r2SCAN gives the C54 TiSi2(001)/bcc Ta(110) coincidence interface with C at a substitutional Si site (interfacial solute concentration 1 atom per 1.18 nm², surface meshes matched 6:15, azimuthal rotation 10.7°, epitaxial strains in Ta of 1.6% and 0.2%, Miller indices for a < b < c) (remark: not checked against measurements; an idealized interface, with no sites tried inside the Ta; a lower, rearranged form isn't counted; the solute relaxes over 1 Å off that site) a segregation energy from its most stable form, off the lattice sites beside an empty Si site, in bulk TiSi2 (negative if bound) (most stable site) of -2.40 eV.